Formula  Space group  Case  Functional  Remark  Result  measured
Co₄YNaO₈  F4̄3m  under biaxial strain of -1% in the (001) plane  PBEsol  doubtful  hole mass (harmonic mean over directions) 5.470 m_e  -
Li14P2N6O3  P-3  +2.4% biaxial strain in the (0001) plane, other dimensions held  r²SCAN  doubtful  hole mass (harmonic mean over directions) 2.730 m_e  -
CaCdPH  P63mc  +2% biaxial strain in the (0001) plane  TASK  -  hole mass (harmonic mean over directions) 0.930 m_e  -
Ag₂PbGeO₄  I222  at a pressure of 16 GPa  r²SCAN  -  hole mass (harmonic mean over directions) 0.817 m_e  -
CrLi₃H₆  C2/m  -  MS1  -  hole mass (harmonic mean over directions) 0.737 m_e; largest spin moment on one atom 2.880 μB  -
Ruddlesden-Popper barium orthostannate  -  at a pressure of 3 GPa  WC  -  hole mass (harmonic mean over directions) 1.656 m_e  -
indium arsenate (InAsO₄)  P2₁/c  -  vdW-DF-cx  -  hole mass (harmonic mean over directions) 1.692 m_e  -
ZnMg₂O₃  I4/mmm  -  LDA  -  hole mass (harmonic mean over directions) 0.799 m_e  -
ZnMgHg₂Se₄  Ama2  -  r²SCAN  -  hole mass (harmonic mean over directions) 0.160 m_e; energy relative to the I-4 order 0.711 meV/atom  -
Zn₂MgCl₆  C2/m  (001) in-plane biaxial strain of -2.25%, no out-of-plane cell relaxation  r²SCAN  doubtful  hole mass (harmonic mean over directions) 1.103 m_e  -
WTe2  P-6m2  -1% biaxial strain in the (0001) plane  r²SCAN  -  hole mass (harmonic mean over directions) 0.614 m_e  -
C₂MgN₂Se₂  P2₁/c  at a pressure of 4.5 GPa  rVV10  -  hole mass (harmonic mean over directions) 0.738 m_e  -
BaAg2HfTeS2Se  P1  -  r²SCAN  doubtful  hole mass (harmonic mean over directions) 0.705 m_e  -
Ca₂Sr₂SiGe  Imma  (001) in-plane biaxial strain of +3%, no out-of-plane cell relaxation  r²SCAN  -  hole mass (harmonic mean over directions) 0.549 m_e; energy relative to the unstrained cell 11.23 meV/atom; mean in-plane stress, positive in tension 1.874 GPa  -
selenium monosulfide (SeS)  P1  -  GLLB-SC  doubtful  hole mass (harmonic mean over directions) 0.864 m_e  -
ScMgNO  Pbcm  at a pressure of 3 GPa  TASK  doubtful  hole mass (harmonic mean over directions) 0.510 m_e  -
SnAgFrCl₂F₄  C2  under biaxial strain of -0.8% in the (001) plane  r²SCAN  doubtful  hole mass (harmonic mean over directions) 6.463 m_e  -
C₁₈H₁₀Cl₂O₂S₂  P2₁/c  -  r2SCAN+D3(BJ)  -  hole mass (harmonic mean over directions) 2.882 m_e  -
Sr3V2O8  R-3m  -0.75% uniaxial strain along [1-100]  PBEsol  doubtful  hole mass (harmonic mean over directions) 2.018 m_e  -
Pb₂CuLiCl₆  R3  -  PBEsol  doubtful  hole mass (harmonic mean over directions) 4.239 m_e  -
AgNCO  R3m  with the lattice vectors of NaNCO  LDA  -  hole mass (harmonic mean over directions) 1.029 m_e  -
ScGa₅N₆  Pmm2  -  r²SCAN  -  hole mass (harmonic mean over directions) 0.512 m_e; shear modulus (Hill average) 87.59 GPa; Young's modulus (Hill average) 225.9 GPa; Poisson's ratio (Hill average) 0.290; longitudinal speed of sound in a polycrystal 7.308 km/s  -
brookite titanium dioxide  -  under biaxial strain of -0.75% in the (001) plane  PBEsol  -  hole mass (harmonic mean over directions) 1.443 m_e; energy relative to the unstrained cell 1.346 meV/atom; mean in-plane stress, positive in tension -2.328 GPa  unstrained TiO2 (anatase, I41/amd): hole mass 0.8 m_e
SnRb₂BrI₃  I4mm  -  r²SCAN  -  hole mass (harmonic mean over directions) 0.136 m_e  -